Simulation summary

## Ge2SbTe4 (C2/m), interstitial Se
r2SCAN+rVV10 results
volume occupied by a single inserted Se atom: 67.6 Å^3
change in the cell's net magnetic moment due to a single selenium interstitial: 0.00 μB

## BiIn4Te3 (I4/mmm), interstitial Se
r2SCAN+rVV10 results
volume occupied by a single inserted Se atom: 48.5 Å^3
change in the cell's net magnetic moment due to a single selenium interstitial: 0.00 μB

## cubic intermetallic CoGaSn (F-43m, No. 216), Se_i defect
r²SCAN results
remark: with one Ga atom pushed out of its site
volume occupied by a single inserted Se atom: 23.3 Å^3

## L12 HfAl3 (Pm-3m, No. 221), Se_i defect
r²SCAN results
volume occupied by a single inserted Se atom: 24.4 Å^3
change in the cell's net magnetic moment due to a single selenium interstitial: 0.00 μB

## monoclinic yttrium tin telluride Y5SnTe5 (C2/m, No. 12), Se_i defect
r2SCAN+rVV10 results
remark: with one Te atom pushed out of its site
volume occupied by a single inserted Se atom: 12.3 Å^3